Simulation summary

| Crystal | Symmetry | System | Theory | Computed band gap [eV] |
|---|---|---|---|---|
| Mg2Cd2S3Te | R3m | (11-20) surface, 6.3 Å film | HSE06 | 2.76 |